DFT results

- orthorhombic CdZn$_2$Se$_3$(010) surface (Imm2, no. 44), 6.2 Å film: PBE theoretical band gap 1.69 eV
- YFeNiPt₃ (P-6m2, hexagonal): SevenNet-0 (machine-learned potential) shear modulus (Hill average) 46.09 GPa, Young's modulus (Hill average) 125.3 GPa, elastic constant C11 210.0 GPa, elastic constant C12 110.6 GPa, elastic constant C13 104.4 GPa, elastic constant C33 289.8 GPa
- monoclinic zirconium(IV) oxide(010) surface (P2$_1$/c, no. 14), 10.4 Å film: PBE ionization energy 3.61 eV
- tetragonal ordered PbS$_{0.5}$Se$_{0.5}$ (P4/nmm, no. 129): r²SCAN volume 28.1 Å³/atom